First-principles data

Formula & System & Functional & Remark & Zero-point contribution to the pre-reaction co-adsorption energy of the two molecules [eV] \\
\hline
amorphous SiO$_{2}$ surface with 4.1 fluorine atoms per square nanometer & etch step (*O)SiF3 + HF(g) + NH3(g) → *OH + NH3(g) + SiF4(g) (HF breaking the last Si-O back bond, with NH3 as the proton's relay; once the site has reacted with 1 HF), Si center with bond distances of 1.56, 1.57 and 1.57 Å to F and 1.61 Å to O before reaction, 1.61 Å bond cleaved, 1.45 nm² simulation cell & r²SCAN+rVV10 & a lower adsorbed state, with the proton already passed, may exist; one patch of a glass that a learned potential made; one site of one small amorphous model; the surface is metastable, as it has a lower form & 0.16 \\